DFT results

ordered Cd₀.₅Zn₀.₅SnO₃ (space group R3) was studied in DFT-PBE (remark: without LO-TO splitting), where its highest phonon wavenumber at q = 0 (without LO–TO splitting) equals 580 cm^-1.
Within LAK, an ultrathin sheet of HgNbSeS₂ is found to have a calculated band-gap energy of 1.78 eV.
KInTi₂O₆ (space group P4/mmm) (5 GPa) was studied in DFT-r2SCAN, where its volume equals 11.3 Å³ per atom.
Within MS2, an ultrathin sheet of GeBi₂Te₄ (remark: doubtful) is found to have an ionization potential of 5.29 eV.
Bi2O2Te (space group I4/mmm) was studied in DFT-PBEsol, where its compression modulus equals 81 GPa.
An ultrathin sheet of Mo₂VS₄Se₂ was studied in DFT-PBEsol, where its ΔEf equals -0.86 eV atom⁻¹.
Ca4GaSb (space group R-3m) was studied in LAK (remark: doubtful: it includes the strain energy of another functional's geometry), where its ΔEf equals -0.58 eV atom⁻¹.
Within DFT-PBEsol, CdMnTe₂ (space group Cm) (+0.75% equibiaxial strain in (001)) is found to have a conduction-band effective mass of 1.22 mₑ.
γ-TiH (space group P4₂/mmc) (-2.4% equibiaxial strain in (001)) was studied in MACE-MPA-0 (machine-learned potential), where its volume equals 9.7 Å³ per atom.
KSrCO3F (space group P-6m2) (+0.75% uniaxial strain along [0001]) was studied in DFT-r2SCAN, where its strain energy per atom equals 0.278 meV/atom and its tension-positive uniaxial stress equals 0.740 GPa.
Within DFT-PBE, V6SnGe (space group Pm-3) (-1.5% biaxial strain in the (001) plane) is found to have a volume of 14.2 Å³ per atom.
Within r²SCAN+D3(BJ), ordered Ge₀.₂Si₀.₈C (space group I-4m2) (remark: doubtful) is found to have a conduction-band effective mass of 0.29 mₑ.
Within DFT-PBE, delta-H₃AlO₃ (+1% equibiaxial strain in (001)) is found to have a conduction-band effective mass of 0.41 mₑ.
Within PBE+U, Ba₂EuBr₆ (space group P4₂/mnm) is found to have a ΔEf of -2.52 eV atom⁻¹.
HfZr₂WF₁₂ (space group R-3m) (+1.5% [1-100] uniaxial strain, lateral dimensions fixed) was studied in optB88-vdW, where its calculated band-gap energy equals 0.00 eV.
Within DFT-PBEsol, layered perovskite Na₂La₂Ti₃O₁₀ (under biaxial strain of +4.5% in the (001) plane, other dimensions fixed) is found to have a strain energy per atom of 45.84 meV/atom and an average of the two in-plane principal stresses (tension taken as positive) of 12.18 GPa.
Within PBE0, KAgBr2 (space group P-3m1) is found to have a calculated band-gap energy of 3.75 eV.
Al₃B₅N₈ (space group Pmm2) was studied in DFT (LDA), where its calculated band-gap energy equals 2.73 eV.
Within rev-vdW-DF2, MnSbO₃ (space group P4mm) is found to have a magnetic moment of 0.00 Bohr magnetons per atom.
Within DFT-PBE, GdFePt (space group Imma) is found to have a unit-cell edge length a of 5.087 Å, a lattice parameter b of 5.571 Å, a cell length c of 7.588 Å, a density ρ of 12.61 g/cc, a mean NN distance of 2.753 Å and a shortest Gd nearest-neighbour distance of 3.040 Å.
Within DFT-PBE, ordered CuIn₀.₅Al₀.₅S₂ (space group P-3m1) is found to have a conduction-band effective mass of 0.35 mₑ.
ordered Ge₀.₂₅Si₀.₇₅O₂ (space group C2) (-0.5% axial strain in the [010] direction) was studied in DFT-PBEsol, where its unit-cell edge length a equals 7.118 Å, its lattice parameter b equals 7.074 Å, its cell length c equals 7.008 Å, its density ρ equals 2.681 g/cc, its mean NN distance equals 1.633 Å and its shortest Ge nearest-neighbour distance equals 1.741 Å.
Within B3PW91, CsPbI₂Br perovskite (space group P4/mmm) is found to have a calculated band-gap energy of 2.37 eV.
Within DFT-PBE, MgZnNI (space group R3m) (at 8 GPa) is found to have a unit-cell edge length a of 3.433 Å, a cell length c of 18.62 Å, a density ρ of 6.045 g/cc, a mean NN distance of 2.361 Å, a shortest Zn nearest-neighbour distance of 2.157 Å and a maximum first-shell Zn–neighbour separation r_max of 2.157 Å.